Formula & Theory & Remark & Result \\
\hline
amorphous Ta68Hf22Sc10 oxide & DFT-r2SCAN & a learned potential made the glass & low-frequency dielectric constant 20.3 \\
ZnO–Ga$_{2}$O$_{3}$–In$_{2}$O$_{3}$ glass (76.5 mol% ZnO, 16 mol% Ga$_{2}$O$_{3}$, 7.4 mol% In$_{2}$O$_{3}$) & r2SCAN with HSE06's shift & a learned potential made the glass & refractive index at 633 nm 2.024 \\
Ge$_{19}$S$_{81}$ glass (at.%) & r2SCAN with HSE06's shift & a learned potential made the glass & refractive index at 1550 nm 2.037 \\
Ga$_{16}$Ge$_{18}$Te$_{35}$S$_{31}$ glass (at.%) & DFT-r2SCAN & a learned potential made the glass & low-frequency dielectric constant 17.6 \\
Ga$_{2}$O$_{3}$–SnO$_{2}$–In$_{2}$O$_{3}$ glass (28.1 mol% Ga$_{2}$O$_{3}$, 56.1 mol% SnO$_{2}$, 15.8 mol% In$_{2}$O$_{3}$) & r2SCAN with HSE06's shift & a learned potential made the glass & refractive index at 633 nm 2.028 \\
(HfO$_{2}$)$_{0.757}$(Al$_{2}$O$_{3}$)$_{0.183}$(TiO$_{2}$)$_{0.059}$ glass & DFT-r2SCAN & a learned potential made the glass & low-frequency dielectric constant 16.2 \\
ZrO$_{2}$–TiO$_{2}$–HfO$_{2}$ glass (66 mol% ZrO$_{2}$, 19 mol% TiO$_{2}$, 15 mol% HfO$_{2}$) & r2SCAN with HSE06's shift & a learned potential made the glass & calculated Tauc-plot optical bandgap 4.40 eV; refractive index at 633 nm 2.229 \\
amorphous Si81Zr19 oxynitride with 65% N & DFT-r2SCAN & a learned potential made the glass & low-frequency dielectric constant 9.64 \\
(SiO$_{2}$)$_{0.742}$(Al$_{2}$O$_{3}$)$_{0.124}$(CaO)$_{0.135}$ glass & r2SCAN with HSE06's shift & a learned potential made the glass & calculated Tauc-plot optical bandgap 6.94 eV; refractive index at 633 nm 1.514 \\
Ge$_{39}$Te$_{39}$S$_{22}$ glass (at.%) & r2SCAN with HSE06's shift & a learned potential made the glass; this method failed a lab check: Tauc gap, between like materials & calculated Tauc-plot optical bandgap 0.621 eV \\
(ZnO)$_{0.587}$(Ga$_{2}$O$_{3}$)$_{0.25}$(SiO$_{2}$)$_{0.163}$ glass & r2SCAN+rVV10 & a learned potential made the glass & material density 4.824 g/cm³; elastic modulus 87.4 GPa; average coordination number of the cations 4.21; mean bond length 1.892 angstrom; formation energy E$_{f}$ -1.98 eV per atom \\
(Ta$_{2}$O$_{5}$)$_{0.242}$(MgO)$_{0.36}$(TiO$_{2}$)$_{0.323}$(HfO$_{2}$)$_{0.075}$ glass & DFT-r2SCAN & a learned potential made the glass & low-frequency dielectric constant 19.2 \\
ZrO$_{2}$–HfO$_{2}$–SiO$_{2}$–TiO$_{2}$ glass (30 mol% ZrO$_{2}$, 28 mol% HfO$_{2}$, 22 mol% SiO$_{2}$, 20 mol% TiO$_{2}$) & DFT-r2SCAN & a learned potential made the glass & low-frequency dielectric constant 18.1 \\
glassy Fe$_{54}$Co$_{28}$Si$_{6}$B$_{12}$ (at.%) & DFT-r2SCAN & a learned potential made the glass & material density 7.576 g/cm³; mean coordination 12.3; mean bond length 2.503 angstrom; formation energy E$_{f}$ -0.000490 eV per atom \\
Si$_{25}$Se$_{61}$S$_{14}$ glass (at.%) & r2SCAN with HSE06's shift & a learned potential made the glass; this method failed a lab check: Tauc gap, between like materials & calculated Tauc-plot optical bandgap 2.17 eV \\
glassy Co$_{40}$Fe$_{34}$P$_{18}$C$_{8}$ (at.%) & DFT-r2SCAN & a learned potential made the glass & material density 7.450 g/cm³; mean coordination 11.4; mean bond length 2.476 angstrom; formation energy E$_{f}$ -0.0300 eV per atom \\
C$_{42}$H$_{39}$Si$_{19}$ glass (1.984 g/cm3) & r2SCAN+rVV10 & a learned potential made the glass & elastic modulus 112 GPa; mean coordination 4.04; mean bond length 1.829 angstrom; formation energy E$_{f}$ 0.0550 eV per atom; hydrostatic pressure 0.79 GPa \\
Si$_{0.87}$Ca$_{0.13}$O$_{0.48}$N$_{0.93}$ glass & DFT-r2SCAN & a learned potential made the glass & low-frequency dielectric constant 7.76 \\
Ge$_{44}$Sb$_{20}$S$_{36}$ glass (at.%) & r2SCAN with HSE06's shift & a learned potential made the glass; this method failed a lab check: Tauc gap, between like materials & calculated Tauc-plot optical bandgap 0.464 eV \\
melt-quenched amorphous Y0.47Zr0.36Hf0.17O1.77 & r2SCAN with HSE06's shift & a learned potential made the glass & calculated Tauc-plot optical bandgap 5.33 eV; refractive index at 633 nm 2.072 \\
Te$_{50}$Ge$_{30}$In$_{20}$ glass & r2SCAN with HSE06's shift & a learned potential made the glass & refractive index at 1550 nm 4.473 \\
(La$_{2}$O$_{3}$)$_{0.43}$(Ga$_{2}$O$_{3}$)$_{0.37}$(Nb$_{2}$O$_{5}$)$_{0.2}$ glass & r2SCAN with HSE06's shift & a learned potential made the glass & calculated Tauc-plot optical bandgap 4.76 eV; refractive index at 633 nm 2.016 \\
(ZrO$_{2}$)$_{0.79}$(BaO)$_{0.21}$ glass & DFT-r2SCAN & a learned potential made the glass & low-frequency dielectric constant 19.1 \\
Al$_{0.56}$B$_{0.37}$Si$_{0.07}$O$_{0.64}$N$_{0.59}$ glass & r2SCAN+rVV10 & a learned potential made the glass & material density 2.797 g/cm³; elastic modulus 144 GPa; average coordination number of the cations 3.84; mean bond length 1.719 angstrom; formation energy E$_{f}$ -2.03 eV per atom \\
(HfO$_{2}$)$_{0.71}$(Nb$_{2}$O$_{5}$)$_{0.29}$ glass & r2SCAN+rVV10 & a learned potential made the glass & material density 6.983 g/cm³; elastic modulus 119 GPa; average coordination number of the cations 6.19; mean bond length 2.056 angstrom; formation energy E$_{f}$ -3.30 eV per atom \\
(ZnO)$_{0.52}$(SnO$_{2}$)$_{0.42}$(MgO)$_{0.06}$ glass & r2SCAN with HSE06's shift & a learned potential made the glass & refractive index at 633 nm 2.043 \\
glassy Fe$_{63}$Y$_{24}$B$_{13}$ (at.%) & DFT-r2SCAN & a learned potential made the glass & material density 6.093 g/cm³; mean coordination 11.5; mean bond length 2.755 angstrom; formation energy E$_{f}$ 0.0736 eV per atom \\
(SnO$_{2}$)$_{0.594}$(HfO$_{2}$)$_{0.25}$(ZnO)$_{0.115}$(Ga$_{2}$O$_{3}$)$_{0.042}$ glass & r2SCAN with HSE06's shift & a learned potential made the glass & refractive index at 633 nm 2.037 \\
Y$_{2}$O$_{3}$ glass & r2SCAN+rVV10 & a learned potential made the glass & material density 5.079 g/cm³; elastic modulus 111 GPa; average coordination number of the cations 6.09; mean bond length 2.282 angstrom; formation energy E$_{f}$ -3.80 eV per atom \\
(SnO$_{2}$)$_{0.671}$(Ga$_{2}$O$_{3}$)$_{0.22}$(GeO$_{2}$)$_{0.11}$ glass & r2SCAN+rVV10 & a learned potential made the glass & material density 6.069 g/cm³; elastic modulus 123 GPa; average coordination number of the cations 5.44; mean bond length 2.000 angstrom; formation energy E$_{f}$ -1.82 eV per atom \\
amorphous Nb47Al40Ti13 oxide & r2SCAN+rVV10 & a learned potential made the glass & material density 4.054 g/cm³; elastic modulus 102 GPa; average coordination number of the cations 5.20; mean bond length 1.903 angstrom; formation energy E$_{f}$ -3.03 eV per atom \\
amorphous Sb22Si19Ge12Se47 & r2SCAN with HSE06's shift & a learned potential made the glass; this method failed a lab check: Tauc gap, between like materials & calculated Tauc-plot optical bandgap 1.11 eV \\